| Crystal | Space group | measured | Functional | Result |
|---|---|---|---|---|
| Au2GeF8 | P-1, #2 | - | r²SCAN+rVV10 | density 6.95 g/cm³; energy above competing phases 13 meV/atom; cohesive energy 3.44 eV/atom |
| AlGeP | P3m1, #156 | - | r²SCAN | density 3.38 g/cm³; energy above competing phases 63 meV/atom; cohesive energy 4.06 eV/atom |
| YAl3N4 | Cm, #8 | - | r²SCAN | density 3.84 g/cm³; energy above competing phases 279 meV/atom; cohesive energy 5.70 eV/atom |
| NiSb2 | Pnnm, #58 | density = 8 g/cm³ (nisbite, calculated from X-ray cell) | r²SCAN | density 7.92 g/cm³; energy above competing phases -22 meV/atom; cohesive energy 3.44 eV/atom; states at Fermi level 0.42 per eV per atom |
| Zn2SiO4-III | Pnma, #62 | Zn2SiO4 (willemite, R-3): density = 4 g/cm³ (specific gravity of mineral) | r²SCAN | density 4.27 g/cm³; energy above competing phases 14 meV/atom; cohesive energy 4.96 eV/atom |
| ZrB | R-3m, #166 | ZrB (Fm-3m): density = 6.48 g/cm³ (X-ray density) | r²SCAN+D4 | density 6.13 g/cm³; energy above competing phases 51 meV/atom; states at Fermi level 0.30 per eV per atom |
| Nd3CuO | Cmcm | - | r²SCAN | density 7.47 g/cm³; energy above competing phases 21 meV/atom; states at Fermi level 0.72 per eV per atom |
| La3Bi2Te | C2/m, #12 | - | r²SCAN | density 7.39 g/cm³; energy above competing phases -1 meV/atom; cohesive energy 4.62 eV/atom; states at Fermi level 0.37 per eV per atom |
| Zr6CI12 | R-3, #148 | - | r²SCAN | density 5.28 g/cm³; energy above competing phases -1 meV/atom; cohesive energy 4.10 eV/atom |
| YSnGe | Cmcm | - | r²SCAN | density 6.49 g/cm³; energy above competing phases -8 meV/atom; states at Fermi level 0.40 per eV per atom |
| WMo2 | Fmmm, #69 | - | r²SCAN | density 13.22 g/cm³; energy above competing phases 5 meV/atom; cohesive energy 6.41 eV/atom; states at Fermi level 0.48 per eV per atom |
| Ga2Sn2Se5 | Pna21 | - | r²SCAN | density 5.17 g/cm³; energy above competing phases -3 meV/atom; cohesive energy 3.36 eV/atom |
| Rb3AuSi4 | Pmmn, #59 | - | r²SCAN | density 3.67 g/cm³; energy above competing phases -38 meV/atom; cohesive energy 3.25 eV/atom |
| Ba4Ce2In2O11 | Pm, #6 | - | r²SCAN | density 6.32 g/cm³; energy above competing phases 16 meV/atom; cohesive energy 5.63 eV/atom |
| Ag2InF6 | P4_2/mnm, #136 | - | r²SCAN | density 5.42 g/cm³; energy above competing phases 27 meV/atom; cohesive energy 3.42 eV/atom; states at Fermi level 0.32 per eV per atom |
| Ga7AlP8 | F-43m, #216 | - | r²SCAN | density 3.90 g/cm³; energy above competing phases 2 meV/atom; cohesive energy 3.71 eV/atom |
| MnP-type NiSi | - | density = 5.86 g/cm³ (B31 (MnP type)) | r²SCAN | density 6.06 g/cm³; energy above competing phases -28 meV/atom; cohesive energy 5.14 eV/atom; states at Fermi level 0.25 per eV per atom |
| AsSeS | P21/c | - | r²SCAN+D4 | density 4.07 g/cm³; energy above competing phases 46 meV/atom |
| Ag2ZnSnTe3Se | Cm, #8 | - | r²SCAN+rVV10 | density 5.94 g/cm³; energy above competing phases 74 meV/atom; cohesive energy 2.97 eV/atom; states at Fermi level 0.01 per eV per atom |
| Ni2BiS | Pmma | - | r²SCAN | density 8.15 g/cm³; energy above competing phases 44 meV/atom; cohesive energy 3.87 eV/atom; states at Fermi level 0.52 per eV per atom |
| Er2Ir3Si | R-3m, #166 | - | r²SCAN | density 15.31 g/cm³; states at Fermi level 0.54 per eV per atom |
| LaAgTiO4 | P4/nmm | - | r²SCAN+U | density 6.35 g/cm³; energy above competing phases 87 meV/atom |
| La3SbO7 | Cmcm | - | r²SCAN | density 6.53 g/cm³; energy above competing phases -77 meV/atom; cohesive energy 6.27 eV/atom |
| defect chalcopyrite HgGa2Se4 | I-4 | density = 6.18 g/cm³ (defect chalcopyrite) | r²SCAN+rVV10 | density 6.10 g/cm³; energy above competing phases -28 meV/atom; cohesive energy 3.11 eV/atom |
| Ga4TeSe3 | P6_3mc, #186 | - | r²SCAN+rVV10 | density 5.15 g/cm³; energy above competing phases 25 meV/atom; cohesive energy 3.43 eV/atom |
| Sc3AlSi2 | Cmcm, #63 | - | r²SCAN | density 3.17 g/cm³; energy above competing phases 31 meV/atom; cohesive energy 4.90 eV/atom; states at Fermi level 0.55 per eV per atom |
| CsSmCdS3 | Cmcm, #63 | - | r²SCAN | density 4.55 g/cm³; energy above competing phases 7 meV/atom |
| Sn2GeSi | I-42d | - | r²SCAN | density 5.02 g/cm³; energy above competing phases 91 meV/atom; cohesive energy 3.68 eV/atom |
| NdPdCl | P-3m1, #164 | - | r²SCAN+rVV10 | density 6.08 g/cm³; energy above competing phases 119 meV/atom |
| Zr2GeTe | R3m, #160 | - | r²SCAN | density 7.01 g/cm³; energy above competing phases 24 meV/atom; cohesive energy 5.35 eV/atom; states at Fermi level 0.10 per eV per atom |
| NaBaSbS3 | P2_1/c, #14 | - | r²SCAN | density 3.79 g/cm³; energy above competing phases -19 meV/atom; cohesive energy 3.79 eV/atom |
| MgSbF5 | P2_1/c, #14 | - | r²SCAN | density 4.17 g/cm³; energy above competing phases 39 meV/atom; cohesive energy 4.26 eV/atom |